Formula & Symmetry & Functional & Volume per atom [Å³/atom] \\
\hline
Ba3RuH6O & P4/mbm & r2SCAN & 14.6 \\
rhombohedral Ga$_{5}$O$_{3}$(BO$_{3}$)$_{3}$ & No. 167 & HSE06 & 9.3 \\